Computed values

According to MACE-MPA-0+D3(BJ) (machine-learned potential), Mg1 Nb1 O6 Ta1 (P4<sub>2</sub>nm) has a lowest zone-centre optic mode frequency (negative when imaginary) of -44.93 cm⁻¹.
At the PET-OMat-S (machine-learned potential) level, lanthanum orthotantalate (P2/c) (-0.5% [001] uniaxial strain) shows a lowest zone-centre optic mode frequency (negative when imaginary) of 96.30 cm⁻¹.
According to r2SCAN, ordered Ge<sub>0.375</sub>Si<sub>0.625</sub> (Amm2) (-2.4% [010] uniaxial strain) has a lowest zone-centre optic mode frequency (negative when imaginary) of 78.83 cm⁻¹.
At the PBE+D3(BJ) level, zinc silicon nitride (P-6m2) shows a lowest zone-centre optic mode frequency (negative when imaginary) of -223.3 cm⁻¹.
At the PBE+D3(BJ) level, ordered Ge<sub>0.5</sub>Si<sub>0.5</sub>O<sub>2</sub> (Cmmm) (+2% (001) biaxial strain) shows a lowest zone-centre optic mode frequency (negative when imaginary) of 170.7 cm⁻¹.
According to PBEsol, magnesium tin nitride (P3m1) (lattice parameters set to MgGeN<sub>2</sub> values) has a lowest zone-centre optic mode frequency (negative when imaginary) of 83.56 cm⁻¹.
According to PBE, Al1 As2 Ga2 Sb1 (I-4m2) (-0.5% (001) biaxial strain) has a lowest zone-centre optic mode frequency (negative when imaginary) of 57.52 cm⁻¹.
According to LDA, ordered Mg<sub>0.5</sub>Zn<sub>0.5</sub>F<sub>2</sub> (Cmmm) (ε = +1.6% along [010], all other strain components zero) has a lowest zone-centre optic mode frequency (negative when imaginary) of 65.85 cm⁻¹.
At the PBE level, Bi1 Sb1 Se3 (Cc) shows a lowest zone-centre optic mode frequency (negative when imaginary) of 33.14 cm⁻¹.
According to MACE-MPA-0 (machine-learned potential), Sc2Ru2AsP (P-6) has a lowest zone-centre optic mode frequency (negative when imaginary) of -51.64 cm⁻¹.
According to PET-OMAD-S (machine-learned potential), Bi1 Ge1 S4 Sb1 (I-4m2) has a lowest zone-centre optic mode frequency (negative when imaginary) of -163.7 cm⁻¹.
According to PET-OMat-S (machine-learned potential), ordered In<sub>0.5</sub>Sc<sub>0.5</sub>N (R3m) has a lowest zone-centre optic mode frequency (negative when imaginary) of 105.6 cm⁻¹.
According to revPBE+D3(BJ), ordered CsO<sub>3</sub>I<sub>0.5</sub>Br<sub>0.5</sub> (Cm) has a lowest zone-centre optic mode frequency (negative when imaginary) of 52.29 cm⁻¹.
According to PBE, In1 N1 P1 Sc1 (P3m1) (+2.25% (0001) biaxial strain) has a lowest zone-centre optic mode frequency (negative when imaginary) of 96.72 cm⁻¹ and a mean high-frequency relative permittivity of 8.973.
According to PBEsol, Mo1 Si6 W2 (C222) (under an applied pressure of 2.5 GPa) has a lowest zone-centre optic mode frequency (negative when imaginary) of 157.8 cm⁻¹.
According to PBE, a two-dimensional (2D) nanosheet of Sb2 Se1 Te2 (biaxial strain ε<sub>∥</sub> = -0.5%) has a lowest zone-centre optic mode frequency (negative when imaginary) of 42.06 cm⁻¹.
According to MACE-MPA-0 (machine-learned potential), Co1 Cu1 Y1 (Imma) has a lowest zone-centre optic mode frequency (negative when imaginary) of 72.14 cm⁻¹.
At the LDA level, 1T-titanium(IV) selenide (-2.4% biaxial strain in (0001), no Poisson relaxation) shows a lowest zone-centre optic mode frequency (negative when imaginary) of 146.5 cm⁻¹.
According to PET-OMat-S (machine-learned potential), Co1 Fe2 Mn1 (Imm2) has a lowest zone-centre optic mode frequency (negative when imaginary) of 185.0 cm⁻¹.
At the rigid-ion Morse (force field) level, Cr3 Fe1 O6 (R3) shows a lowest zone-centre optic mode frequency (negative when imaginary) of 229.1 cm⁻¹.
According to PBE, 2H-Si<sub>0.5</sub>Ge<sub>0.5</sub> (-2% [1-100] uniaxial strain) has a lowest zone-centre optic mode frequency (negative when imaginary) of 69.18 cm⁻¹.
According to MACE-MPA-0 (machine-learned potential), Ba1 Bi1 In1 Se6 Sr1 (F-43m) has a lowest zone-centre optic mode frequency (negative when imaginary) of -75.99 cm⁻¹.
At the PBE level, Ag3 Bi1 (Pm-3m) (remark: doubtful: differences from other cells or methods may come from unequal k-meshes, smearings or other settings) shows a lowest zone-centre optic mode frequency (negative when imaginary) of 60.46 cm⁻¹.
According to PET-OMAD-S (machine-learned potential), chalcopyrite copper gallium ditelluride (-0.8% (001) biaxial strain) has a lowest zone-centre optic mode frequency (negative when imaginary) of 50.54 cm⁻¹.